Simulation summary

We ran anisotropic Eliashberg theory in r²SCAN on SiB4As3 in No. 215 and found that its anisotropic Migdal–Eliashberg critical temperature Tc calculated with r²SCAN is 1.0 K. We ran the Boltzmann equation for a metal (r²SCAN, scaled by Ziman's formula, with PBEsol's spin-orbit correction) on Ti2AuN in P63/mmc and found that its ρph(77 K) from Ziman's formula (r2SCAN, with any SOC correction) is 4.10 μΩ cm. We ran r²SCAN+rVV10 on ZnNb4S8 in No. 216 and found that its ΔEf is -1.2 eV per atom. When Na5Ca2N in R-3m is calculated with r²SCAN, the shear elastic modulus is 7 GPa and the E-modulus is 18 GPa. We ran r²SCAN on tetragonal YOF and found that its lattice thermal conductivity along the most conductive direction at room temperature (BTE, r2SCAN) is 6.80 W m⁻¹ K⁻¹. We ran G₀W₀@r²SCAN, before the exciton on RbAu in No. 221 and found that its calculated QP gap Eg (G₀W₀, no e–h interaction) is 1.56 eV. When Zr2N2Te in No. 164 is calculated with r²SCAN, the crystal density is 6.69 g/cm³, the formation energy with respect to competing phases is -59 meV/atom, the cohesive energy Ec is 6.28 eV per atom and the electronic density of states at the Fermi level N(EF) is 0.11 per eV per atom. We ran r²SCAN on Mg6Si4C4O7 in No. 164 (temperature: 300, grain: 20) and found that its lattice thermal conductivity along the most conductive direction at room temperature (BTE, r2SCAN) is 36.08 W m⁻¹ K⁻¹, its r2SCAN-BTE orientationally averaged lattice thermal conductivity at room temperature in the isotopically pure limit is 33.26 W m⁻¹ K⁻¹, its r2SCAN BTE 4ph share of heat-carrying phonon scattering at room temperature is 12.0 %, its MFP below which phonons contribute 50% of κ_lat at room temperature (r²SCAN, BTE) is 25.7 nm, its BTE-calculated LTC along the a axis at room temperature using r2SCAN is 36.08 W m⁻¹ K⁻¹ and its b-axis lattice thermal conductivity at room temperature from the Boltzmann transport equation with r2SCAN is 36.08 W m⁻¹ K⁻¹. We ran r²SCAN+rVV10 on Au2Zn3 in No. 43 and found that its crystal density is 12.95 g/cm³, its formation energy with respect to competing phases is 36 meV/atom, its cohesive energy Ec is 2.71 eV per atom and its electronic density of states at the Fermi level N(EF) is 0.22 per eV per atom. We ran HSE on AgBe3AlO5 in No. 164 and found that its calculated bandgap is 3.2 eV. We ran r²SCAN+U, with HSE06's ε∞ on MgFeP2O7 in No. 2 and found that its static k value is 7. We ran r²SCAN on Ge2As2S7 in Fdd2 and found that its ΔEf is -0.3 eV per atom.